Relaxed structures from a DFT study of these cases:
- a parallel bilayer of MoSi2N4 in AbBcBbA BcCaCcB stacking; under a vertical pressure of 2 GPa, sites lettered from the bottom, anions in capitals
- a parallel bilayer of MoSi2N4 midway between AbBcBbA BcCaCcB and AbBcBbA CaAbAaC stacking; under a vertical pressure of 2 GPa, sites lettered from the bottom, anions in capitals
- a parallel bilayer of MoSi2N4 in AbBcBbA AbBcBbA stacking; under a vertical pressure of 2 GPa, sites lettered from the bottom, anions in capitals
- a parallel bilayer of MoSi2N4 sliding from AbBcBbA BcCaCcB to AbBcBbA CaAbAaC stacking; under a vertical pressure of 2 GPa, sites lettered from the bottom, anions in capitals
- a parallel bilayer of MoSi2N4 with its upper layer shifted 1/6 of the cell's long diagonal from AbBcBbA AbBcBbA stacking; under a vertical pressure of 2 GPa, sites lettered from the bottom, anions in capitals
- a parallel bilayer of MoSi2N4 with its upper layer shifted 5/12 of the cell's long diagonal from AbBcBbA AbBcBbA stacking; under a vertical pressure of 2 GPa, sites lettered from the bottom, anions in capitals

They can include metastable forms, forms that only their symmetry keeps from distorting, and reference structures, such as a clean host or a free molecule. Many lattices were held, and may come from another functional.

A free-standing sheet (2 Mo, 8 N and 4 Si atoms), relaxed in r2SCAN+rVV10 under a vertical pressure of 2 GPa:
14
Lattice="2.5036 -1.4454 0 2.5036 1.4454 0 0 0 32" pbc="T T F"
N 0 0 7.431
Si 1.669 0 7.921
N 1.669 0 9.653
Mo 3.338 0 10.896
N 1.669 0 12.14
Si 1.669 0 13.871
N 0 0 14.362
N 0 0 17.638
Si 1.669 0 18.129
N 1.669 0 19.86
Mo 3.338 0 21.104
N 1.669 0 22.347
Si 1.669 0 24.079
N 0 0 24.569

A free-standing sheet (2 Mo, 8 N and 4 Si atoms), relaxed in r2SCAN+rVV10 with the layers' lateral shift held under a vertical pressure of 2 GPa:
14
Lattice="2.5036 -1.4454 0 2.5036 1.4454 0 0 0 32" pbc="T T F"
N 0.015 0 7.541
Si 1.684 0 8.031
N 1.676 0 9.763
Mo 3.342 0 11.006
N 1.669 0 12.25
Si 1.649 0 13.981
N 4.985 0 14.471
N 0.856 0 17.529
Si 2.522 0 18.019
N 2.504 0 19.75
Mo 4.169 0 20.994
N 2.497 0 22.237
Si 2.489 0 23.969
N 0.819 0 24.459

A free-standing sheet (2 Mo, 8 N and 4 Si atoms), relaxed in r2SCAN+rVV10 under a vertical pressure of 2 GPa:
14
Lattice="2.5036 -1.4454 0 2.5036 1.4454 0 0 0 32" pbc="T T F"
N 0 0 7.65
Si 1.669 0 8.14
N 1.669 0 9.871
Mo 3.338 0 11.115
N 1.669 0 12.359
Si 1.669 0 14.09
N 0 0 14.579
N 1.669 0 17.42
Si 3.338 0 17.911
N 3.338 0 19.642
Mo 0 0 20.885
N 3.338 0 22.129
Si 3.338 0 23.861
N 1.669 0 24.351

A free-standing sheet (2 Mo, 8 N and 4 Si atoms), relaxed in r2SCAN+rVV10 with the layers' lateral shift held under a vertical pressure of 2 GPa:
14
Lattice="2.5036 -1.4454 0 2.5036 1.4454 0 0 0 32" pbc="T T F"
N 5.002 0 7.634
Si 1.663 0 8.124
N 1.666 0 9.855
Mo 3.336 0 11.099
N 1.669 0 12.342
Si 1.677 0 14.073
N 0.008 0 14.563
N 2.079 0 17.437
Si 3.75 0 17.927
N 3.755 0 19.658
Mo 0.418 0 20.901
N 3.757 0 22.145
Si 3.76 0 23.876
N 2.091 0 24.366

A free-standing sheet (2 Mo, 8 N and 4 Si atoms), relaxed in r2SCAN+rVV10 with the layers' lateral shift held under a vertical pressure of 2 GPa:
14
Lattice="2.5036 -1.4454 0 2.5036 1.4454 0 0 0 32" pbc="T T F"
N 0 0 7.612
Si 1.669 0 8.102
N 1.669 0 9.833
Mo 3.338 0 11.077
N 1.669 0 12.321
Si 1.67 0 14.052
N 0.001 0 14.542
N 2.504 0 17.458
Si 4.174 0 17.948
N 4.172 0 19.679
Mo 0.834 0 20.923
N 4.172 0 22.167
Si 4.172 0 23.898
N 2.503 0 24.388

A free-standing sheet (2 Mo, 8 N and 4 Si atoms), relaxed in rev-vdW-DF2 under a vertical pressure of 2 GPa:
14
Lattice="2.5144 -1.4517 0 2.5144 1.4517 0 0 0 32" pbc="T T F"
N 0 0 7.407
Si 1.676 0 7.903
N 1.676 0 9.645
Mo 3.353 0 10.888
N 1.676 0 12.131
Si 1.676 0 13.872
N 0 0 14.371
N 0 0 17.629
Si 1.676 0 18.128
N 1.676 0 19.869
Mo 3.353 0 21.112
N 1.676 0 22.355
Si 1.676 0 24.097
N 0 0 24.593

A free-standing sheet (2 Mo, 8 N and 4 Si atoms), relaxed in rev-vdW-DF2 with the layers' lateral shift held under a vertical pressure of 2 GPa:
14
Lattice="2.5144 -1.4517 0 2.5144 1.4517 0 0 0 32" pbc="T T F"
N 0.015 0 7.509
Si 1.691 0 8.005
N 1.683 0 9.747
Mo 3.357 0 10.99
N 1.677 0 12.233
Si 1.656 0 13.974
N 5.007 0 14.473
N 0.859 0 17.527
Si 2.533 0 18.026
N 2.514 0 19.767
Mo 4.187 0 21.01
N 2.508 0 22.253
Si 2.5 0 23.995
N 0.823 0 24.491

A free-standing sheet (2 Mo, 8 N and 4 Si atoms), relaxed in rev-vdW-DF2 under a vertical pressure of 2 GPa:
14
Lattice="2.5144 -1.4517 0 2.5144 1.4517 0 0 0 32" pbc="T T F"
N 0 0 7.623
Si 1.676 0 8.12
N 1.676 0 9.862
Mo 3.353 0 11.104
N 1.676 0 12.347
Si 1.676 0 14.089
N 0 0 14.585
N 1.676 0 17.414
Si 3.353 0 17.912
N 3.353 0 19.653
Mo 0 0 20.896
N 3.353 0 22.139
Si 3.353 0 23.881
N 1.676 0 24.377

A free-standing sheet (2 Mo, 8 N and 4 Si atoms), relaxed in rev-vdW-DF2 with the layers' lateral shift held under a vertical pressure of 2 GPa:
14
Lattice="2.5144 -1.4517 0 2.5144 1.4517 0 0 0 32" pbc="T T F"
N 5.023 0 7.603
Si 1.671 0 8.099
N 1.674 0 9.841
Mo 3.351 0 11.084
N 1.676 0 12.327
Si 1.684 0 14.068
N 0.008 0 14.565
N 2.088 0 17.434
Si 3.766 0 17.932
N 3.771 0 19.674
Mo 0.42 0 20.916
N 3.774 0 22.159
Si 3.777 0 23.901
N 2.1 0 24.398

A free-standing sheet (2 Mo, 8 N and 4 Si atoms), relaxed in rev-vdW-DF2 with the layers' lateral shift held under a vertical pressure of 2 GPa:
14
Lattice="2.5144 -1.4517 0 2.5144 1.4517 0 0 0 32" pbc="T T F"
N 0 0 7.586
Si 1.676 0 8.082
N 1.676 0 9.824
Mo 3.352 0 11.067
N 1.676 0 12.309
Si 1.678 0 14.051
N 0.001 0 14.549
N 2.515 0 17.451
Si 4.192 0 17.949
N 4.19 0 19.691
Mo 0.838 0 20.933
N 4.19 0 22.176
Si 4.19 0 23.918
N 2.514 0 24.414

A free-standing sheet (2 Mo, 8 N and 4 Si atoms), relaxed in optB86b-vdW under a vertical pressure of 2 GPa:
14
Lattice="2.5139 -1.4514 0 2.5139 1.4514 0 0 0 32" pbc="T T F"
N 0 0 7.404
Si 1.676 0 7.903
N 1.676 0 9.645
Mo 3.352 0 10.888
N 1.676 0 12.131
Si 1.676 0 13.873
N 0 0 14.375
N 0 0 17.625
Si 1.676 0 18.127
N 1.676 0 19.869
Mo 3.352 0 21.112
N 1.676 0 22.355
Si 1.676 0 24.097
N 0 0 24.596

A free-standing sheet (2 Mo, 8 N and 4 Si atoms), relaxed in optB86b-vdW with the layers' lateral shift held under a vertical pressure of 2 GPa:
14
Lattice="2.5139 -1.4514 0 2.5139 1.4514 0 0 0 32" pbc="T T F"
N 0.016 0 7.506
Si 1.691 0 8.005
N 1.683 0 9.747
Mo 3.356 0 10.99
N 1.677 0 12.233
Si 1.656 0 13.975
N 5.006 0 14.476
N 0.859 0 17.524
Si 2.533 0 18.025
N 2.514 0 19.767
Mo 4.186 0 21.01
N 2.508 0 22.253
Si 2.499 0 23.995
N 0.823 0 24.495

A free-standing sheet (2 Mo, 8 N and 4 Si atoms), relaxed in optB86b-vdW under a vertical pressure of 2 GPa:
14
Lattice="2.5139 -1.4514 0 2.5139 1.4514 0 0 0 32" pbc="T T F"
N 0 0 7.619
Si 1.676 0 8.118
N 1.676 0 9.86
Mo 3.352 0 11.103
N 1.676 0 12.346
Si 1.676 0 14.088
N 0 0 14.587
N 1.676 0 17.412
Si 3.352 0 17.912
N 3.352 0 19.654
Mo 0 0 20.897
N 3.352 0 22.14
Si 3.352 0 23.882
N 1.676 0 24.382

A free-standing sheet (2 Mo, 8 N and 4 Si atoms), relaxed in optB86b-vdW with the layers' lateral shift held under a vertical pressure of 2 GPa:
14
Lattice="2.5139 -1.4514 0 2.5139 1.4514 0 0 0 32" pbc="T T F"
N 5.022 0 7.599
Si 1.67 0 8.098
N 1.673 0 9.84
Mo 3.35 0 11.083
N 1.675 0 12.326
Si 1.684 0 14.068
N 0.008 0 14.568
N 2.088 0 17.431
Si 3.765 0 17.932
N 3.771 0 19.674
Mo 0.42 0 20.917
N 3.773 0 22.16
Si 3.776 0 23.902
N 2.1 0 24.401

A free-standing sheet (2 Mo, 8 N and 4 Si atoms), relaxed in optB86b-vdW with the layers' lateral shift held under a vertical pressure of 2 GPa:
14
Lattice="2.5139 -1.4514 0 2.5139 1.4514 0 0 0 32" pbc="T T F"
N 0 0 7.582
Si 1.675 0 8.081
N 1.675 0 9.823
Mo 3.351 0 11.066
N 1.675 0 12.309
Si 1.678 0 14.051
N 0.001 0 14.551
N 2.515 0 17.449
Si 4.191 0 17.949
N 4.189 0 19.691
Mo 0.837 0 20.934
N 4.189 0 22.177
Si 4.189 0 23.919
N 2.513 0 24.418

A free-standing sheet (2 Mo, 8 N and 4 Si atoms), relaxed in LDA under a vertical pressure of 2 GPa:
14
Lattice="2.4929 -1.4392 0 2.4929 1.4392 0 0 0 32" pbc="T T F"
N 0 0 7.463
Si 1.662 0 7.953
N 1.662 0 9.683
Mo 3.324 0 10.911
N 1.662 0 12.139
Si 1.662 0 13.868
N 0 0 14.361
N 0 0 17.639
Si 1.662 0 18.132
N 1.662 0 19.861
Mo 3.324 0 21.089
N 1.662 0 22.317
Si 1.662 0 24.047
N 0 0 24.537

A free-standing sheet (2 Mo, 8 N and 4 Si atoms), relaxed in LDA with the layers' lateral shift held under a vertical pressure of 2 GPa:
14
Lattice="2.4929 -1.4392 0 2.4929 1.4392 0 0 0 32" pbc="T T F"
N 0.013 0 7.575
Si 1.675 0 8.065
N 1.668 0 9.795
Mo 3.327 0 11.023
N 1.663 0 12.251
Si 1.644 0 13.98
N 4.967 0 14.472
N 0.849 0 17.528
Si 2.509 0 18.02
N 2.493 0 19.749
Mo 4.152 0 20.977
N 2.487 0 22.205
Si 2.48 0 23.935
N 0.818 0 24.425

A free-standing sheet (2 Mo, 8 N and 4 Si atoms), relaxed in LDA under a vertical pressure of 2 GPa:
14
Lattice="2.4929 -1.4392 0 2.4929 1.4392 0 0 0 32" pbc="T T F"
N 0 0 7.703
Si 1.662 0 8.194
N 1.662 0 9.923
Mo 3.324 0 11.151
N 1.662 0 12.379
Si 1.662 0 14.109
N 0 0 14.599
N 1.662 0 17.4
Si 3.324 0 17.892
N 3.324 0 19.621
Mo 0 0 20.849
N 3.324 0 22.077
Si 3.324 0 23.806
N 1.662 0 24.297

A free-standing sheet (2 Mo, 8 N and 4 Si atoms), relaxed in LDA with the layers' lateral shift held under a vertical pressure of 2 GPa:
14
Lattice="2.4929 -1.4392 0 2.4929 1.4392 0 0 0 32" pbc="T T F"
N 4.98 0 7.682
Si 1.656 0 8.172
N 1.659 0 9.902
Mo 3.322 0 11.13
N 1.661 0 12.358
Si 1.67 0 14.087
N 0.008 0 14.577
N 2.071 0 17.422
Si 3.734 0 17.913
N 3.739 0 19.643
Mo 0.416 0 20.871
N 3.741 0 22.098
Si 3.744 0 23.828
N 2.082 0 24.318

A free-standing sheet (2 Mo, 8 N and 4 Si atoms), relaxed in LDA with the layers' lateral shift held under a vertical pressure of 2 GPa:
14
Lattice="2.4929 -1.4392 0 2.4929 1.4392 0 0 0 32" pbc="T T F"
N 0 0 7.661
Si 1.661 0 8.151
N 1.661 0 9.881
Mo 3.323 0 11.109
N 1.661 0 12.337
Si 1.663 0 14.067
N 0.001 0 14.558
N 2.494 0 17.442
Si 4.156 0 17.933
N 4.154 0 19.663
Mo 0.83 0 20.891
N 4.154 0 22.119
Si 4.154 0 23.849
N 2.492 0 24.339

A free-standing sheet (2 Mo, 8 N and 4 Si atoms), relaxed in r2SCAN+rVV10 with the layers' lateral shift held under a vertical pressure of 2 GPa:
14
Lattice="2.5036 -1.4454 0 2.5036 1.4454 0 0 0 32" pbc="T T F"
N 2.503 1.432 7.59
Si 1.669 -0.013 8.08
N 1.669 -0.005 9.812
Mo 3.338 -0.003 11.055
N 1.669 -0.001 12.299
Si 1.67 0.017 14.03
N 2.504 -1.427 14.52
N 2.504 0.342 17.48
Si 4.174 0.344 17.97
N 4.172 0.362 19.701
Mo 0.834 0.365 20.945
N 4.172 0.367 22.188
Si 4.172 0.374 23.92
N 2.503 0.375 24.41
